We ran HSE06 on r2SCAN+rVV10 geometries on tetragonal (P42/nmc) Hf0.5Zr0.5O2 with Zn on 3.12% of the cation sites and compensating vacancies on 1.56% of the O sites (clamped to the polar phase's (111) plane at +2% biaxial strain, in its own lowest orientation, one quasi-random Zr16Hf15ZnO63 cell) (remark: not checked against measurements; the tetragonal cell is distorted, and is tetragonal only on average) and found that its HOMO energy relative to the polar Pca2_1 film, anion-aligned is -0.16 eV and its conduction-band-minimum shift from the polar Pca21 film's value, anion-aligned is 0.41 eV.
When Ti-doped m-HfO2 (P21/c), 6.25 cat% Ti (clamped to the polar phase's (001) plane at 0% biaxial strain, in its own lowest orientation, one quasi-random Hf30Ti2O64 cell) is calculated with HSE06 on r2SCAN+rVV10 geometries (remark: not checked against measurements), the HOMO energy relative to the polar Pca2_1 film, anion-aligned is -0.04 eV and the conduction-band-minimum shift from the polar Pca21 film's value, anion-aligned is 0.00 eV.
We ran HSE06 on r2SCAN+rVV10 geometries on P42/nmc tetragonal ZrO2, Sc on 12.5% of cation sites, compensating O vacancies on 3.12% of O sites (clamped to the polar phase's (001) plane at -2% biaxial strain, in its own lowest orientation, one quasi-random Zr28Sc4O62 cell) (remark: not checked against measurements; the polar phase is strongly distorted) and found that its HOMO energy relative to the polar Pca2_1 film, anion-aligned is -0.14 eV and its conduction-band-minimum shift from the polar Pca21 film's value, anion-aligned is 0.16 eV.